tetragonal Sc₄Zr₂Al₂SiC (I4/mmm, No. 139) by GAM => density of states within about 0.4 eV of the Fermi level 0.468 states/eV per atom, shear modulus (Hill average) 70.42 GPa, Young's modulus (Hill average) 171.7 GPa, Poisson's ratio (Hill average) 0.219, longitudinal speed of sound in a polycrystal 7.223 km/s, transverse speed of sound in a polycrystal 4.333 km/s
orthorhombic MgV₂O₄ (Imma, No. 74), Al replacing Mg, substituted fraction x = 1/4 by optB88-vdW => density of states within about 0.4 eV of the Fermi level 0.388 states/eV per atom, spin polarisation near the Fermi level 92.93 %, net spin moment of the cell 16.99 μB, largest spin moment on one atom 2.071 μB
orthorhombic Hf₅NbRu₆ (Immm, No. 71), neutral vacant Ru site (next to 6 Hf and 2 Nb), 24 atoms per supercell by r²SCAN+SOC => density of states within about 0.4 eV of the Fermi level 0.306 states/eV per atom
tetragonal Mo₂RhNi (P4/mmm, No. 123) by HSE06 => density of states within about 0.4 eV of the Fermi level 0.649 states/eV per atom
monoclinic CaNi₂Ga (C2/m, No. 12), Na replacing Ca (20-fold site), substituted fraction x = 1/9 by r²SCAN+rVV10 => density of states within about 0.4 eV of the Fermi level 0.494 states/eV per atom
Ta2As3P (C2/m), Sb substituting for As (8-fold site), 1 in 18 by r²SCAN+SOC => density of states within about 0.4 eV of the Fermi level 0.126 states/eV per atom
In2Se (P63/mmc), Pb substituting for In, 1 in 16 by LDA => density of states within about 0.4 eV of the Fermi level 0.376 states/eV per atom
rhombohedral PtCu₃Al (R3m, No. 160) by r²SCAN-L => density of states within about 0.4 eV of the Fermi level 0.392 states/eV per atom
tetragonal Ir₅Ge₇ (I4mm, No. 107), neutral vacant Ge site (site 1 of 3), 36 atoms per supercell by PBEsol => density of states within about 0.4 eV of the Fermi level 0.369 states/eV per atom
hexagonal Cu₂Si (P6̄2m, No. 189) by HSE12s => density of states within about 0.4 eV of the Fermi level 0.202 states/eV per atom
rhombohedral CaPd₄Ga₂Al (R3̄m, No. 166) by r2SCAN (remark: doubtful) => density of states within about 0.4 eV of the Fermi level 0.336 states/eV per atom
delta-Al₃Ni₂, Cu replacing Ni, substituted fraction x = 1/18 by LDA => density of states within about 0.4 eV of the Fermi level 0.267 states/eV per atom
orthorhombic Ti₃Ir₂Si₃ (Cmcm, No. 63), Cu replacing Ir, substituted fraction x = 1/12 by r2SCAN => density of states within about 0.4 eV of the Fermi level 0.605 states/eV per atom
trigonal Fe₆Co₅Pd (P3̄m1, No. 164), Au replacing Co (site 3 of 3), substituted fraction x = 1/15 by r2SCAN => density of states within about 0.4 eV of the Fermi level 0.650 states/eV per atom, spin polarisation near the Fermi level -57.70 %, net spin moment of the cell 81.69 μB, largest spin moment on one atom 3.172 μB
D019 Mn₃Ga, Hf replacing Mn, substituted fraction x = 1/18 by r²SCAN+rVV10 (remark: not the ground state) => density of states within about 0.4 eV of the Fermi level 0.793 states/eV per atom, spin polarisation near the Fermi level -45.31 %, net spin moment of the cell 55.95 μB, largest spin moment on one atom 3.610 μB
ZrPdAl5 (P4/mmm), Zn substituting for Al (11-fold site), 1 in 20 by HSE06 => density of states within about 0.4 eV of the Fermi level 0.299 states/eV per atom
monoclinic Mo₃Al₈ (C2/m, No. 12), Ga replacing Al (site 4 of 4), substituted fraction x = 1/24 by r²SCAN+SOC (remark: doubtful: the average over energy may be far from the value at the Fermi level itself, and can even change the other way) => density of states within about 0.4 eV of the Fermi level 0.168 states/eV per atom
orthorhombic Ti₃CuAl₈ (Imm2, No. 44) by LDA => density of states within about 0.4 eV of the Fermi level 0.464 states/eV per atom
orthorhombic Sc₆CoAg₂ (Amm2, No. 38), neutral vacant Ag site, 27 atoms per supercell by HISS => density of states within about 0.4 eV of the Fermi level 0.923 states/eV per atom
V3Cr5 (Im-3m) by r2SCAN => density of states within about 0.4 eV of the Fermi level 0.766 states/eV per atom
hexagonal TiIrSi (P6̄2m, No. 189) by r2SCAN => density of states within about 0.4 eV of the Fermi level 0.579 states/eV per atom
Mg4Ag3 (R-3), neutral Mg vacancy (next to 6 Ag and 8 Mg), 28-atom cell by PBEsol => density of states within about 0.4 eV of the Fermi level 0.318 states/eV per atom
hexagonal Mg₆CoSn₂ (P6̄2m, No. 189), Au replacing Mg (13-fold site), substituted fraction x = 1/18 by LDA => density of states within about 0.4 eV of the Fermi level 0.479 states/eV per atom
monoclinic HfZr₃Ir₄Ni₄ (Cm, No. 8) by r²SCAN+rVV10 => density of states within about 0.4 eV of the Fermi level 0.705 states/eV per atom, energy of mixing from HfIrNi and ZrIrNi in the Cmcm structure 0.502 meV/atom